Simulation summary

We ran PBE+D3 on selenium substituting for arsenic (site 2 of 3) in Ca₂Be₄As₃P (P1) (1 in every 15 substituted) (remark: doubtful: it includes the strain energy of another functional's geometry) and found that its substitution energy is -0.1 eV.
When germanium substituting for bismuth (site 2 of 2) in Ga₄Bi₃Sb (I4mm) (1 in every 12 substituted) is calculated with r2SCAN (remark: doubtful: it includes the strain energy of another functional's geometry), the substitution energy is 0.5 eV.
We ran PBE+D4 on silicon substituting for nitrogen (next to 3 Al and 1 Ga) in Ga₅AlN₃P₃ (P3m1) (1 in every 9 substituted) (remark: doubtful: it includes the strain energy of another functional's geometry) and found that its substitution energy is 2.6 eV.
When La substituting for Zr in Hf2ZrTiO8 (P-42m) (1 in 4) is calculated with SevenNet-0 (machine-learned potential), the substitution energy is 1.4 eV.
When Ga substituting for Si in B20 RhSi (P213) (1 in 16) is calculated with LDA (remark: doubtful: it includes the strain energy of another functional's geometry), the substitution energy is 0.3 eV.
When rhenium substituting for tantalum in Li₂TaNbO₆ (R3) (1 in every 4 substituted) is calculated with WC (remark: doubtful: it includes the strain energy of another functional's geometry), the substitution energy is 5.6 eV.
When ruthenium substituting for gallium (site 2 of 4) in In₃Ga₄AlP₈ (Pm) (1 in every 8 substituted) is calculated with SevenNet-0 (machine-learned potential), the substitution energy is 0.5 eV.
When sulfur substituting for arsenic in Rb₃As (P6₃/mmc) (1 in every 6 substituted) is calculated with r2SCAN, the substitution energy is -1.3 eV.
When vanadium substituting for molybdenum (next to 4 S and 2 Se) in Mo₄S₄SeTe₃ (Cm) (1 in every 8 substituted) is calculated with optB88-vdW (remark: doubtful: it includes the strain energy of another functional's geometry), the substitution energy is -0.4 eV.
When boron substituting for germanium in Sn₃SiGe₂C₆ (Cm) (1 in every 6 substituted) is calculated with RPBE (remark: doubtful: it includes the strain energy of another functional's geometry), the substitution energy is 1.8 eV.
When Sb substituting for Si in β-Si3N4 (P63/m) (1 in 18) is calculated with r2SCAN+D4 (remark: doubtful: it includes the strain energy of another functional's geometry), the substitution energy is 7.2 eV.
We ran PBEsol on indium substituting for zirconium in ordered Hf₀.₅Zr₀.₅O₂ (Cmmm) (1 in every 4 substituted) and found that its substitution energy is 7.6 eV.
We ran r2SCAN on Zr substituting for Sn in TiSn2S6 (P-3m1) (1 in 8) (remark: doubtful: it includes the strain energy of another functional's geometry) and found that its substitution energy is -3.2 eV.
We ran r2SCAN+rVV10 on iodine substituting for tellurium (site 2 of 2) in Hf₄TaS₆Te₄ (P3̄m1) (1 in every 16 substituted) (remark: doubtful: it includes the strain energy of another functional's geometry) and found that its substitution energy is -0.2 eV.
When sulfur substituting for phosphorus (site 4 of 5) in B₆P₅As (Cm) (1 in every 15 substituted) is calculated with TPSS (remark: doubtful: it includes the strain energy of another functional's geometry), the substitution energy is 1.8 eV.
We ran PBEsol on cadmium substituting for indium in InGaAlN₃ (Imm2) (1 in every 5 substituted) and found that its substitution energy is 2.1 eV.